compound, space group, system, theory, remark, CBM effective mass [m₀]
C₁₀H₄F₃NO₂S, P2₁/c, pressure: 2 GPa, optB88-vdW, doubtful, 7.91
LaAlS₃, R3̄c, -, DFT-PBEsol, -, 0.75